| Formula | Space group | System | Functional | Remark | log₁₀ of the permeability Φ (atoms m⁻¹ s⁻¹) at 100 °C | log₁₀ of the permeability Φ (atoms m⁻¹ s⁻¹) at 400 °C | log₁₀ of the permeability Φ (atoms m⁻¹ s⁻¹) at 800 °C |
|---|---|---|---|---|---|---|---|
| titanium aluminum carbide (Ti₂AlC) | P6₃/mmc, #194 | nitrogen hopping between interstitial positions, direction of maximum diffusivity, lying in (001), in 1 bar NH₃ + 1 bar H₂, extrapolated from the dilute limit ignoring compound formation | r2SCAN + harmonic transition-state theory | not checked against measurements; reaching this path from the most stable site may cost more; beyond the dilute limit, so only a formal value | 15.4 | 19.2 | 21.2 |